compound  space group  case  method  remark  result
ferroelectric orthorhombic HfO2  -  Sr(Hf)–Ta(Hf)  DFT-HSE06  the host may rearrange around Sr_Hf–Ta_Hf(+1)  spin magnetic moment in the +1 charge state 0 μB
Sb2Te3  P-3m1  (0001)-oriented surface, outermost layer Te, subsurface Sb, from the bulk band edges  DFT-HSE06  -  electron affinity 4.19 eV
SrTeSe2  Pm  I(Se), site 2c at -0.01 0.25 0.65, in the growth that favours it most  r2SCAN+rVV10 with HSE06 band edges  -  defect formation energy of the +1 charge state for EF at the valence band edge 0.77 eV; defect formation energy of the 0 charge state for EF at the valence band edge 1.70 eV
Ca2Ga2O5  Ima2  (110)-oriented surface, outermost layer a half layer of Ga, subsurface CaO, from the bulk band edges  DFT-HSE06  -  electron affinity 2.24 eV
β-Ga2O3  C2/m  C on O's site next to Ti on Ga's site  DFT-HSE06  -  metastable transition level ε(+1/0) measured from the VBM 3.31 eV; metastable donor ionization energy (+1/0) 0.87 eV; metastable acceptor ionization energy (0/−1) 3.16 eV; metastable transition level ε(0/−1) measured down from the CBM 1.03 eV
Sr2AlGeP  P21/m  Ge(P)  r2SCAN+rVV10 with HSE06 band edges  -  E_ZPL (hole capture, initial charge -1) 0.50 eV; reorganization energy for hole capture by the q = -1 defect 0.18 eV; ⟨ħω⟩ (h⁺ capture, initial q = -1) 22 meV; lower bound on the Huang–Rhys factor S for hole capture in charge state -1 8.1; crossing-point barrier for nonradiative multiphonon hole capture by the center in charge state -1 0.14 eV; PL peak position for radiative hole capture by the -1 charge state 0.32 eV
MgHgCd2S4  I-42m  V(Hg)  r2SCAN+rVV10 with HSE06 band edges  further charges may be stable  transition level ε(+4/+2) measured from the VBM 0.01 eV; transition level ε(+4/+2) measured down from the CBM 2.20 eV; transition level ε(−1/−2) measured from the VBM 1.23 eV; transition level ε(−1/−2) measured down from the CBM 0.98 eV
Ti2Sn  P63/mmc  (11-20) surface, ending in Ti2Sn over Ti2Sn  DFT-r2SCAN  -  surface energy γ 1.46 J m⁻²
Ca3SiO  Imma  N(Si), in the growth that favours it most  r2SCAN with HSE06 band edges  -  formation energy for EF in the middle of the band gap 2.39 eV
Sb3O4Cl  P2/c  (100)-oriented surface, outermost layer a half layer of Cl, subsurface Sb  DFT-r2SCAN  -  computed electronic band gap of the surface 3.22 eV
CaAs2O6  P-31m  V(As) (q = 0), As-rich  DFT-r2SCAN  -  formation energy before relaxation 12.61 eV; ΔM_net 1 μB
Ta2O5  C2/m  (010) surface, ending in Ta2O5 over Ta2O5  DFT-r2SCAN  -  change in distance of the outermost Ta atoms from the slab midplane on relaxation -0.06 angstrom
La3WO6(BO3)  P63  (11-21) surface, ending in O over O2B and, on the other side, ending in O over 3 O  DFT-r2SCAN  -  mean specific surface energy 0.91 J m⁻²; directionally averaged mean tensile surface stress f 1.2 N/m
zircon-type ZrSiO4  -  La(Zr)–N(O)  PBE0  La_Zr–N_O(+4) may not be converged; the host may rearrange around La_Zr–N_O(+4); N_O(+5) can rearrange into a lower defect; N_O(+5) may not be converged; the host may rearrange around N_O(+5)  pair binding energy for (La(Zr)–N(O)) (q = +4) formed from La(Zr) (q = -1) + N(O) (q = +5) (positive = bound) 1.27 eV
YCo3O6  C2/m  (10-1)-oriented surface, outermost layer 3 O, subsurface YCo3, from the bulk band edges  r2SCAN+U  -  electron affinity 3.02 eV
wurtzite ZnO  P63mc  N(O)–Si(Zn)  PBE0  -  pair binding energy for (N(O)–Si(Zn)) (q = +1) formed from N(O) (q = -1) + Si(Zn) (q = +2) (positive = bound) 1.71 eV
beta-Si3N4  P63/m  Mg on Si's site  r2SCAN with HSE06 band edges  further charges may be stable  photoluminescence linewidth at 300 K for recombination of a conduction-band electron with the defect in charge state -1 0.67 eV
K2AgSb3O9  Pn-3  H(i), in the growth that favours it most  r2SCAN with HSE06 band edges  -  defect formation energy of the +1 charge state for EF at the valence band edge -1.02 eV; defect formation energy of the 0 charge state for EF at the valence band edge 1.84 eV; defect formation energy of the -1 charge state for EF at the valence band edge 4.71 eV
BaAg2MgV2O8  P-3  La(Ba)  r2SCAN with HSE06 band edges  further charges may be stable  number of unpaired electrons in the +1 charge state 0.00; number of unpaired electrons in the 0 charge state 1
Ba8AgBi5  I-4  (100)-oriented surface, outermost layer a half layer of AgBi, subsurface 2 Ba  r2SCAN+rVV10  -  energy of occupied surface states above the valence band maximum 0.58 eV; mean in-plane tensile surface stress 0.3 N/m
monoclinic Na3VF6  -  (001)-oriented surface, outermost layer Na, subsurface F, from the bulk band edges  DFT-HSE06  -  electron affinity 1.81 eV
PdRhO2 delafossite  -  (10-11)-oriented surface, outermost layer a half layer of Rh, subsurface O  DFT-r2SCAN  -  mean in-plane tensile surface stress -0.5 N/m
thortveitite (Sc2Si2O7)  C2/m  Zr(Sc)  DFT-HSE06  -  transition level ε(+1/0) measured from the VBM 5.36 eV; donor ionization energy (+1/0) 1.03 eV
Ca2NiZn  R3m  -  r2SCAN+rVV10  -  monolayer strain on release from the crystal 0.8 %; stacking period per layer in the parent crystal 7.21 angstrom; closest interlayer contact distance 4.16 angstrom